Compound & Symmetry & Functional & Elongation of the Wulff polyhedron & Wulff shape flatness & Surface energy weighted by Wulff facet area fractions [J m-2] & Formation energy of a 5-nanometer particle [eV per atom] \\
\hline
Sc2CBi & P6_3/mmc & r²SCAN+rVV10 & 1.16 & 1 & 1.30 & -0.612 \\